Simulation summary

Crystal & Space group & Functional & Remark & Conduction-band effective mass [mₑ] \\
\hline
SiBiS3 & P-31m & TASK & - & 0.55 \\
LiTlI2 & Cmcm & r²SCAN & - & 0.43 \\
K$_{2}$SnHfSe$_{4}$ (potassium tin hafnium selenide) & P2/m & HISS+SOC & doubtful & 0.54 \\
RbLiMg$_{3}$O$_{4}$ (rubidium lithium magnesium oxide) & Cm & GGA-PBEsol & - & 0.36 \\
Ba$_{3}$Al$_{2}$MoO$_{9}$ (barium aluminum molybdenum oxide) & P$\bar{3}$m1 & GGA-PBEsol & - & 1.22 \\
MgZnCdSe$_{2}$Te & P1 & r²SCAN & - & 0.15 \\
InAl$_{3}$P$_{2}$Sb$_{2}$ & R3m & optB88-vdW & - & 0.09 \\
MgPbC4N4S4 & I-4 & r²SCAN & doubtful & 2.12 \\
Ba$_{2}$GeTe$_{4}$ & P2$_{1}$/m & PBEsol+D3(BJ) & doubtful & 0.62 \\
Li3LuAs2 & P-3m1 & vdW-DF2 & - & 0.37 \\
BaMg$_{2}$As$_{2}$O$_{8}$ & R$\bar{3}$ & r²SCAN & - & 0.45 \\
In$_{5}$NP$_{3}$As & Imm2 & r²SCAN+D3(BJ) & doubtful: the gap is so narrow that the bands may be inverted & 0.03 \\
Li$_{4}$HgSb$_{2}$ (lithium mercury antimonide) & R$\bar{3}$m & GGA-PBEsol & - & 0.35 \\
Cu$_{2}$ZnCl$_{4}$ (copper zinc chloride) & I$\bar{4}$2m & EV93 & - & 0.40 \\
Zn$_{3}$CdGa$_{2}$P$_{2}$N$_{8}$ & P1 & vdW-DF-cx & - & 0.28 \\
Mg2ZnHg3Se3Te3 & Cm & GGA-PBEsol & doubtful: the gap is so narrow that the bands may be inverted & 0.04 \\